Calculated properties

Ru in P63/mmc, Cu-B pair (Cu on Ru's site and interstitial B), 96-site supercell by RPBE on rescaled r²SCAN geometries (remark: not checked against measurements) => binding energy E_b in the most energetically favorable arrangement identified (positive values indicate attraction) 0.177 eV
molybdenum in Im-3m, no. 229, Cu-S pair (Cu on Mo's site and S on Mo's site), supercell of 108 sites, pair distance 3.06 Å, ideal sites 3.15 Å apart, 4 shared host neighbours by RPBE on rescaled r²SCAN geometries (remark: the same calculation in r2SCAN missed its lab check on indium's pairs in Cu and Ag) => binding energy (positive for attraction) 0.235 eV
nickel monosilicide in Pnma, no. 62, F-O pair (F off-centre on a vacant Si site and O off-centre on a vacant Ni site), MnP-type structure, 96-site supercell by RPBE on rescaled r²SCAN geometries (remark: not checked against measurements; may include binding to the vacancies beside the guests; the two sharing one site, which wasn't tried, may be lower; the interaction reaches far, so further shells and periodic images may matter) => binding energy E_b in the most energetically favorable arrangement identified (positive values indicate attraction) 0.952 eV
copper in Fm-3m, no. 225, Ir-C pair (Ir on Cu's site and interstitial C), separated by 3.16 Å, 3 host atoms adjacent to both, 6 Cu around C, 108-site supercell by RPBE on rescaled r²SCAN geometries (remark: not checked against measurements) => binding energy (positive for attraction) -0.104 eV
copper dialuminide in I4/mcm, no. 140, Mn-H pair (Mn on Cu's site and interstitial H), θ phase, supercell of 96 sites, pair separation 4.38 Å, no common host neighbour, H coordinated by 2 Al by RPBE on rescaled r²SCAN geometries (remark: not checked against measurements; the functionals find different magnetic states) => binding energy (positive for attraction) -0.021 eV
single Ca adatom on a free-standing pristine 1H-MoSe2 monolayer by RPBE on r²SCAN+rVV10 geometries (remark: the same calculation in r2SCAN+rVV10 missed its lab check) => binding strength at the deepest site, measured from the isolated atom (positive if bound) 0.44 eV, transition-state energy relative to the isolated atom, for passage through the sheet 3.59 eV